Computed values

Formula; Space group; System; Functional; Remark; Result
Mg2PtSi(11-20) surface; P63/mmc; -; RPBE; -; E_ads(H) from RPBE -0.13 eV
RhPdSi2(100) surface; P21/c; -; RPBE; -; "E_ads(H) from RPBE -0.57 eV; energy of adsorption of CO (GGA-RPBE) -0.47 eV; ΔE_H* − ΔE_CO* from RPBE -0.11 eV"
TaPt5Si(001) surface; P4/mmm; -; RPBE; -; "E_ads(H) from RPBE -0.21 eV; energy of adsorption of CO (GGA-RPBE) -0.38 eV; ΔE_H* − ΔE_CO* from RPBE 0.17 eV"
Ta3Nb2As4; Cm; (101) surface; RPBE; -; E_ads(H) from RPBE 0.01 eV
half-Heusler MgNiBi(110) surface; -; -; RPBE; -; "E_ads(H) from RPBE -0.38 eV; energy of adsorption of CH3 (GGA-RPBE) 0.71 eV; ΔE_H* − ΔE_CH3* from RPBE -1.09 eV"
Mg6Rh4Pt2Al(001) surface; I4/mmm; -; RPBE; -; "E_ads(H) from RPBE -0.17 eV; energy of adsorption of CO (GGA-RPBE) -0.33 eV; ΔE_H* − ΔE_CO* from RPBE 0.16 eV"
AcPd2; I4/mmm; (001) surface; RPBE; -; "E_ads(H) from RPBE -0.67 eV; energy of adsorption of CO (GGA-RPBE) -1.19 eV; ΔE_H* − ΔE_CO* from RPBE 0.52 eV"
ThPd2Ge2(103) surface; I4/mmm; -; RPBE; -; E_ads(H) from RPBE 0.01 eV
β-tungsten monoboride(010) surface; Cmcm; -; RPBE; -; E_ads(H) from RPBE -0.41 eV
NpCu2Si2; I4/mmm; (101) surface; RPBE; -; "E_ads(H) from RPBE -0.60 eV; energy of adsorption of CO (GGA-RPBE) -1.55 eV; ΔE_H* − ΔE_CO* from RPBE 0.95 eV"
Ni2Pa3B2N3; I4/mmm; (001) surface; RPBE; -; "E_ads(H) from RPBE -0.32 eV; energy of adsorption of CO (GGA-RPBE) -1.66 eV; ΔE_H* − ΔE_CO* from RPBE 1.34 eV"
Ni2FeSe4(31-1) surface; C2/m; -; RPBE; -; E_ads(H) from RPBE 0.24 eV
Cr3Si-type Nb3Sb(100) surface; -; -; RPBE; -; E_ads(H) from RPBE -0.79 eV
YCuAs2(102) surface; P4/nmm; -; RPBE; -; "E_ads(H) from RPBE -0.12 eV; E_ads(N) from RPBE 0.69 eV; RPBE adsorption energy difference E_ads(H) − E_ads(N) -0.81 eV"
Mg2Pt2GeSi(001) surface; P21/m; -; RPBE; relaxed again to a volume 8% larger than its try's; "E_ads(H) from RPBE -0.11 eV; energy of adsorption of CH3 (GGA-RPBE) 0.98 eV; ΔE_H* − ΔE_CH3* from RPBE -1.09 eV"
Pr2Pt4P3(114) surface; I-4m2; -; RPBE; -; "E_ads(H) from RPBE 0.03 eV; energy of adsorption of CH3 (GGA-RPBE) 0.64 eV; ΔE_H* − ΔE_CH3* from RPBE -0.60 eV"